amorphous SiO2 with 2.1 OSiMe3 and 2.1 OH per nm², Ru atom (in O4Ru; bonded to 4 O) of reacted RuO4 (turned into CH3O4Ru (with CH3 from the slab, on Si)), coverage 0.69 per nm² by r2SCAN+rVV10 (remark: one small patch, and a learned potential made the glass; the surface is metastable, as it has a lower form; other products may be lower) → Ru-O bond length (min) 1.68 Å, max. Ru-O bond distance 1.90 Å, height along the surface normal, measured from the adsorbate-free slab's topmost heavy atom 0.0 Å
Mo (110), bare, reaction MoCl5 → MoCl5* (between the inhibitors) at a full inhibitor layer of butylamine (bound by BuNH2 → C4H10N* + ½ H2; 5.9 per nm²), 1.54 nm² cell by rev-vdW-DF2//r2SCAN+rVV10 (remark: not checked against measurements; the inhibitors move aside, over an unknown barrier; the top may be a constrained point on the way into the layer) → transition-state energy relative to the separated reactants 1.05 eV
polar orthorhombic (Pca21) Hf0.5Zr0.5O2 with Ge on 6.25% of the cation sites, (001) film at +1% biaxial strain, one quasi-random Hf15Zr15Ge2O64 cell, uniform polarization reversal with oxygen crossing the cation planes, through Pbcm by r2SCAN+rVV10 (remark: not checked against measurements) → energy barrier for polarization reversal 180.0 meV per formula unit, energy difference between the reversed and initial states at fixed dopant positions -0.2 meV per formula unit, ferroelectric polarization P_s along c, half of the total reversal 2P_s 79.0 μC/cm2
bare Pt(111), one impact of a neutral 4 eV Xe atom, incident at 45° from the normal, on a line that passes 0.70 Å from Pt at the top and 1.57 Å from Pt at the top, slab at 0 K, depths below the host's highest atom, negative above it by r2SCAN molecular dynamics (remark: one trajectory, not a mean) → depth of the impinging particle after 1.3 fs of simulation time -4.28 Å, depth of the impinging particle after 27.2 fs of simulation time -3.83 Å, depth of the impinging particle after 53.7 fs of simulation time -3.36 Å, depth of the impinging particle after 80.2 fs of simulation time -2.90 Å, depth of the impinging particle after 107.5 fs of simulation time -2.45 Å, depth of the impinging particle after 137.1 fs of simulation time -2.08 Å
freestanding Al2O3 thin film with (001) surfaces and 6 cation layers derived from the bulk θ structure (C2/m), indexed on a 11.8 × 2.9 × 5.6 Å cell, in-plane lattice relaxed, with areas as cut, bare by one-shot HSE06 on r2SCAN+rVV10 orbitals and geometries (remark: not checked against measurements; the film left that phase as it relaxed, and what it became depends on the search; the k-mesh can miss a band edge) → VBM depth below the mean vacuum level of the two faces 8.09 eV, electron affinity averaged over both surfaces 3.13 eV, computed band-gap energy (counting any surface states) 5.0 eV
dissociation of adsorbed Hf(NH)I into adsorbed Hf(NH) and I on the Hf/N-terminated HfN(100) surface by optB88-vdW//rev-vdW-DF2 (remark: the same calculation in rev-vdW-DF2 missed its lab check; the program warned about an electronic state; close to its periodic image, so may depend on the cell's size) → energy barrier for the surface reaction from the adsorbed initial state 0.73 eV
bare TiN(100) surface, diethyl sulfide adsorbed, 1.16 nm² cell by transition-state theory on optB88-vdW//r2SCAN+rVV10 (remark: not checked against measurements) → Arrhenius activation energy of molecular desorption at 250 °C 0.96 eV, log10 k_des (k_des in s⁻¹) for desorption of the intact molecule at 150 °C 5.3, log10 k_des (k_des in s⁻¹) for desorption of the intact molecule at 250 °C 7.5, log10 k_des (k_des in s⁻¹) for desorption of the intact molecule at 350 °C 9.0, log10 k_des (k_des in s⁻¹) for desorption of the intact molecule at 450 °C 10.0
yttrium-doped HfO2 in the polar Pca2_1 phase, Y on 6.25% of cation sites with compensating V_O on 1.56% of O sites, (111) film at -3% biaxial strain, one quasi-random Hf30Y2O63 cell, single domain, axis 1 the long one and 3 along the polarization as counted from fluorite by LDA (remark: not checked against measurements) → stress-form piezoelectric constant (e33) -2.21 C m⁻², stress-form piezoelectric constant (e31) -0.53 C m⁻², stress-form piezoelectric constant (e32) -1.61 C m⁻², stress-form piezoelectric constant (e15) 0.04 C m⁻², stress-form piezoelectric constant (e24) 0.86 C m⁻²
Hf-Re compound HfRe2 (P6_3/mmc, No. 194), r2SCAN structure by LAK + Boltzmann transport with a constant mean free path (remark: the same calculation in r2SCAN missed its lab check) → normal Hall coefficient at 295 K (low field along a, negative for n-type conduction) -1.01 ×10⁻¹⁰ m³/C, ordinary Hall coefficient R_0 in the low-field limit (T = 295 K, H ∥ c, negative for electrons) 3.82 ×10⁻¹⁰ m³/C, orientation-averaged normal Hall coefficient at 295 K (low field, negative for n-type conduction) 0.597 ×10⁻¹⁰ m³/C
Cu (111), bare, reaction MoF6 → MoF5* + F*, 0.88 nm² cell by RPBE//r2SCAN+rVV10 (remark: not checked against measurements) → reaction energy to the adsorbed products, relative to the separated reactants 1.56 eV
SiH3SiH adsorbed on Ni-terminated δ-Ni2Si(100) (axes b < a < c) by rev-vdW-DF2 → shortest Si–Ni bond length between adsorbate and surface 2.30 Å, nearest-neighbor distance from adsorbate Si to surface Si 2.65 Å, shortest H–Ni bond length between adsorbate and surface 1.55 Å, maximum Si-H bond length within the adsorbate 1.79 Å, Si–Si bond length in the adsorbate 2.57 Å
HNMe2 adsorbed on Si(111), with one CH3 on each top Si atom, coverage 0.87 per nm², intact by ωB97M-V//r2SCAN+rVV10 (remark: not checked against measurements) → E_ad (negative values indicate attraction to the surface) -0.31 eV
H⁻ formation from gaseous GeHF by electron-induced ion-pair dissociation, leaving GeF⁺ by ωB97M-V//ωB97X-D3(BJ) (remark: not checked against measurements) → thermochemical threshold at 0 K 9.47 eV
monoclinic HfO2 (P21/c), N on O's site next to Ti on Hf's site, in its lowest form at each charge by HSE06 (remark: the supercell may bias an open shell's anisotropy; not checked against measurements) → strain derivative of the defect formation energy, dE_f/dε, for biaxial tension in the (001) plane, q = +2, E_F at the VBM 107 meV/%, formation energy strain slope, uniaxial tension ∥ [100], q = +2, E_F − E_VBM = 0 59 meV/%
gas-phase dissociative electron attachment e⁻ + SiMe(OH)3 → Si(OH)3⁻ + CH3 by ωB97M-V//ωB97X-D3(BJ) (remark: not checked against measurements) → thermochemical threshold at 0 K 2.78 eV
surface reaction CHCHCC(C)O(ads) + O(ads) → CCHCC(C)O(ads) + OH(ads) on Ir(211) by RPBE//rev-vdW-DF2 (remark: not checked against measurements) → ΔE_r (each adsorbed species calculated separately) 0.44 eV
second transition state for cleavage of the Hf–O bond in the HfO2 cluster model Hf(OH)3-OHf(OH)3 by HF2⁻ in water, no further explicit waters, etchant at 1 mol/L, a path on which the metal first binds the new group; at this point: Hf-F forms by B3LYP-D4/C-PCM → Hf–O_LG distance (LG: leaving group) 1.985 Å, imaginary frequency magnitude 87 cm⁻¹, Hf-F distance (forming bond) 3.007 Å, ∠(forming bond, bond to LG) 85 °
individual Rh atom on the (0001) surface of Ru by transition-state theory on RPBE with r2SCAN+rVV10's prefactor (remark: the same calculation in r2SCAN+rVV10 missed its lab check on barriers) → surface-diffusion hop rate per path, lowest-barrier direction, 25 °C 2.2e+06 s⁻¹, surface-diffusion hop rate per path, lowest-barrier direction, 100 °C 3.9e+07 s⁻¹, surface-diffusion hop rate per path, lowest-barrier direction, 250 °C 1e+09 s⁻¹, surface-diffusion hop rate per path, lowest-barrier direction, 400 °C 6.3e+09 s⁻¹
gas-phase reaction Cu(nacnac) → Cu + nacnac, nacnac: N,N'-dimethyl-2,4-pentanediiminato by r2SCAN-D4//PBE0-D3(BJ) (remark: not checked against measurements) → enthalpy of bond dissociation at 298 K 364.0 kJ/mol
SiHCl3 adsorbed on Si-terminated NbSi2(10-12) by r2SCAN+rVV10//rev-vdW-DF2 (remark: the same calculation in rev-vdW-DF2 missed its lab check on binding energies; some starts fell apart, so it may be short-lived) → adsorption free energy in the harmonic approximation at 200 °C and 10 Pa 0.79 eV, adsorption free energy in the harmonic approximation at 300 °C and 10 Pa 1.02 eV, adsorption free energy in the harmonic approximation at 400 °C and 10 Pa 1.25 eV
amorphous InGaZnO_x (In/Ga/Zn molar ratio 1/2/1), In atom (neighbours O at 2.10, 2.13, 2.13, 2.20, 2.26 and 2.34 Å; nearest metal Zn at 3.07 Å; 4.94 Å from the defect) at an O vacancy (charge +1; the missing O was bonded to 1 In and 2 Zn; nearest metals Zn at 1.8 Å, In at 1.8 Å, Zn at 1.9 Å, Ga at 3.5 Å and Ga at 3.7 Å) by HSE06 on r2SCAN geometries (remark: a learned potential made the glass; this form is never the stable one in HSE06) → integrated s spin density within the atom's PAW sphere 0.002 electrons, p spin population ρ_p inside the atom's PAW sphere 0.001 electrons, d contribution to the atomic spin moment inside the PAW sphere 0.000 electrons
amorphous InGaZnO_x (In/Ga/Zn molar ratio 1/1/2), H atom (of a hydroxyl; nearest O at 0.983 and 1.86 Å; its O has Ga at 1.88 Å (which has 4 O), Zn at 1.99 Å (3 O)) at an O vacancy holding two H (charge +2; as one H on metal and a hydroxyl; the missing O was bonded to 2 In and 2 Zn; nearest metals Zn at 1.8 Å, In at 2.1 Å, In at 2.4 Å, Zn at 3.0 Å and Ga at 3.4 Å) by LAK on r2SCAN geometries (remark: such values missed their lab check, which had only other elements; a learned potential made the glass) → ²H NMR quadrupolar coupling parameter C_Q 0.241 MHz, η_Q 0.07
rutile GeO2 (P42/mnm), Ga migration by the interstitial mechanism, path: the lowest for long-range travel along one line, charge +3 by r²SCAN (remark: not checked against measurements) → migration barrier 0.38 eV
[SrCl(H2O)7]⁺ = [SrCl(OH)(H2O)5] + H2O + H⁺ (aqueous) by r2SCAN-D4/SMD//B3LYP-D4 with no outer waters and a literature proton hydration energy (remark: the same calculation in ωB97M-V/SMD missed its lab check; the method's mean absolute error on like measurements is 4.0 log units) → acid ionization constant (pK_a) at 25 °C 16.2